[HSE] tetragonal RuPt (P4/nmm): energy of formation = -0.04 eV per atom
[rSCAN] orthorhombic CaPdGa2Si (Imm2) (remark: doubtful: it includes the strain energy of another functional's geometry): energy of formation = -0.61 eV per atom
[GGA-PBEsol] cubic Ti2Ru6B (Fm-3m): energy of formation = -0.30 eV per atom
[LAK] Pb3GeSi6 (R3m) (remark: doubtful: it includes the strain energy of another functional's geometry): energy of formation = 0.42 eV per atom
[r2SCAN+D3(BJ)-ATM] orthorhombic arsenic trisulfide (Pnma): energy of formation = -0.19 eV per atom [experiment: As2S3 (orpiment, P21/c): formation enthalpy = -83 kJ/mol (single crystal, 298 K)]
[LDA] cubic dicopper antimonide (Fm-3m): energy of formation = 0.17 eV per atom [experiment: Cu2Sb (P4/nmm): formation enthalpy = -2.75 kcal/mol]
[PET-MAD-S 1.6 (machine-learned potential)] RbKPdBrCl3 (Pm): energy of formation = -1.60 eV per atom
[N12] rhombohedral NaAg2InCl6 (R3) (remark: doubtful: it includes the strain energy of another functional's geometry): energy of formation = -0.94 eV per atom
[PBEsol+D3(BJ)] tetragonal SrMgSn2Al (I-4m2): energy of formation = -0.40 eV per atom
[r²SCAN] rhombohedral Gd2B (R-3m): energy of formation = 0.02 eV per atom
[GGA-PBEsol] rhombohedral Au2In3Sb (R3m): energy of formation = -0.18 eV per atom
[r²SCAN] trigonal Nb6CN2 (P-31m): energy of formation = -0.91 eV per atom
[rev-vdW-DF2] rhombohedral ordered ZnS0.8Te0.2 (R3m) (remark: doubtful: it includes the strain energy of another functional's geometry): energy of formation = -0.76 eV per atom
[PET-OMat-S (machine-learned potential)] Pb2CdSnSe4 (R-3m): energy of formation = -0.51 eV per atom
[r²SCAN] cubic InNbCu4 (F-43m): energy of formation = 0.07 eV per atom
[MACE-MPA-0 (machine-learned potential)] tetragonal AuFeI4 (I-4) (remark: not the ground state): energy of formation = -0.29 eV per atom
[r²SCAN] orthorhombic Yb2Ag3RuSi4 (C222): energy of formation = -0.43 eV per atom
[MS-PBEl] tetragonal PtIr2CuAl4 (P4mm) (remark: doubtful: it includes the strain energy of another functional's geometry): energy of formation = -0.82 eV per atom
[PET-OMAD-S (machine-learned potential)] rhombohedral ordered InAs0.6Sb0.4 (R3m): energy of formation = -0.13 eV per atom
[GGA-PBEsol] monoclinic HfWTi2Si4 (Pm): energy of formation = -0.64 eV per atom
[LDA] orthorhombic AgSbSn (Amm2) (remark: doubtful: it includes the strain energy of another functional's geometry): energy of formation = 0.10 eV per atom
[r²SCAN] monoclinic Sr2TiSnO6 (C2/m): energy of formation = -2.96 eV per atom
[SOGGA] rhombohedral Sc6TeS12 (R-3): energy of formation = -1.41 eV per atom
[GGA-PBEsol] orthorhombic ordered Mg0.75Cd0.25As2 (C222): energy of formation = -0.23 eV per atom